Computed values

(001)-oriented YCuS₂ surface in P2₁2₁2₁, No. 19, S termination above YCu / r2SCAN / E_surf: 0.61 J m-2
(101̄0)-oriented PrCuCd surface in P6̄2m, No. 189, Pr termination above Cu / r2SCAN / E_surf: 1.26 J m-2
(201̄)-oriented Cr₂VTe₄ surface in C2/m, No. 12, Te termination above Cr, Te and V / r2SCAN / E_surf: 0.28 J m-2
Sc2Ni3Pt3 in Pmmm, (112) surface, ending in Sc2Ni3Pt3 over Sc2Ni3Pt3 / r2SCAN / E_surf: 1.94 J m-2
(001)-oriented Nb₄NiSi surface in P4/mcc, No. 124, half a plane of NiSi termination above 4 Nb / r2SCAN / E_surf: 2.67 J m-2
(100)-oriented AuSc₃O₆ surface in P1̄, No. 2, O termination above Sc / r2SCAN / E_surf: 1.50 J m-2
(011)-oriented Mg₂Co₃O₈ surface in P1̄, No. 2, O termination above O and MgCo / r2SCAN+U / E_surf: 1.32 J m-2
(0001)-oriented YMg₂Ni₉ surface in R3̄m, No. 166, half a plane of Ni termination above Mg / r2SCAN / E_surf: 1.89 J m-2
(101)-oriented EuCu surface in Pnma, No. 62, Eu termination above Eu and Cu / r2SCAN / E_surf: 0.72 J m-2
(001)-oriented GdBi₂O₄Cl surface in P4/mmm, No. 123, half a plane of Cl termination above Bi / r2SCAN / E_surf: 0.38 J m-2
(101̄4)-oriented BaZn(CO₃)₂ surface in R3̄, No. 148, O termination above O and CO / r2SCAN / E_surf: 0.36 J m-2
theta-Al2O3 in C2/m, (20-1) surface, ending in Al over O / r2SCAN / E_surf: 1.41 J m-2 [lab value: Al2O3 (phase not stated): mean surface energy = 0.905 J/m² (face)]
(100)-oriented SrSnGeO₅ surface in C2/c, No. 15, O termination above O and SrSnGeO / r2SCAN / E_surf: 0.71 J m-2
(103)-oriented BaMn₂P₂ surface in I4/mmm, No. 139, Mn termination above P / r2SCAN / E_surf: 0.73 J m-2
(121)-oriented La₃VO₅(OH)₃ surface in P2₁/m, No. 11, H (out of VO₂H) termination above O (out of O₂H), OH (out of O₂H), 4 O, VO₂ (out of VO₂H) and 3 La / r2SCAN+U / E_surf: 0.65 J m-2
(010)-oriented Y₅Si₄ surface in Pnma, No. 62, Si termination above Y / r2SCAN / E_surf: 1.13 J m-2
Co4Pt in I4/m, (101) surface, ending in Co over Co and Pt / r2SCAN / E_surf: 2.25 J m-2
(001)-oriented PrRh₂Ge₂ surface in I4/mmm, No. 139, half a plane of Pr termination above Ge / r2SCAN / E_surf: 1.28 J m-2
(110)-oriented In₂Te₃ surface in Imm2, No. 44, Te termination above In / r2SCAN+rVV10 / E_surf: 0.41 J m-2
(100)-oriented In₂GaAs₃ surface in I4̄m2, No. 119, In₂GaAs₃ termination above In₂GaAs₃ / r2SCAN+rVV10 / E_surf: 0.72 J m-2
(110)-oriented ZrRhBi surface in F4̄3m, No. 216, ZrRhBi termination above ZrRhBi / r2SCAN / E_surf: 1.47 J m-2
(011̄)-oriented BaCuP₂O₇ surface in P1̄, No. 2, O termination above O, Ba and CuPO₂ / r2SCAN / E_surf: 0.58 J m-2
(110)-oriented monoclinic CaGe₂O₅ surface, O termination above CaGeO / r2SCAN / E_surf: 1.08 J m-2
Bi3VO7 in P-1, (001) surface, ending in Bi over O / r2SCAN / E_surf: 0.36 J m-2
(0001)-oriented BaMnIrO₆ surface in P312, No. 149, half a plane of Ba termination above 3 O / r2SCAN+U / E_surf: 0.88 J m-2
(111)-oriented Sc₆Al₂N surface in Fm3̄m, No. 225, Sc₃Al termination above N / r2SCAN / E_surf: 1.29 J m-2
(111)-oriented rocksalt TiC surface in Fm3̄m, No. 225, half a plane of C termination above Ti / r2SCAN / E_surf: 4.51 J m-2 [lab value: TiC (Fm-3m): mean surface energy = 1.19 J/m² (face)]
(100)-oriented Ru₂Si surface in Pnma, No. 62, Ru termination above Ru and Si / r2SCAN / E_surf: 2.65 J m-2
(001)-oriented DyNiSb₂ surface in P4/nmm, No. 129, half a plane of Sb termination above Dy / r2SCAN / E_surf: 0.77 J m-2
(001)-oriented YPdPt₂ surface in P4/mmm, No. 123, half a plane of Pt termination above YPd / r2SCAN / E_surf: 2.07 J m-2
(112)-oriented BaZn₂Al₂ surface in I4/mmm, No. 139, Zn termination above BaAl₂ / r2SCAN / E_surf: 0.76 J m-2
(001)-oriented BiAsSe surface in C2/m, No. 12, Se termination above Bi / r2SCAN+rVV10 / E_surf: 0.23 J m-2